Simulation summary

Ba11Ta4V4O31 (R-3m) / HSE06 hybrid DFT / computed minimum direct energy gap 4.56 eV
Mg4P2Te (R-3m) / HSE06 hybrid DFT / computed minimum direct energy gap 2.52 eV / computed electronic band gap Eg with SOC included 1.57 eV
CsAu3SbP (R3m) / HSE06 hybrid DFT / computed minimum direct energy gap 2.02 eV / density 6.75 g/cc
AlBO3 (R-3) / HSE06 hybrid DFT / computed minimum direct energy gap 7.32 eV
K3(H2SO4)(HSO4)3 (P1) / r2SCAN meta-GGA / computed minimum direct energy gap 6.15 eV
Na3P (P63cm) / HSEsol / computed minimum direct energy gap 1.08 eV / density 1.83 g/cc / energy relative to competing phases -150 meV/atom; vs expt.: Na3P (P63/mmc): density = 1.75 g/cm³ (X-ray density)
AgBr (F-43m) / HSEsol / computed minimum direct energy gap 2.23 eV / density 5.30 g/cc; vs expt.: AgBr (Fm-3m): density = 6.477 g/cm³; AgBr (phase not stated): smallest direct gap = 4.44 eV (4.2 K, exciton peak plus binding energy, optical absorption)
LuYF6 (P-1) / HSE06 hybrid DFT / computed minimum direct energy gap 10.66 eV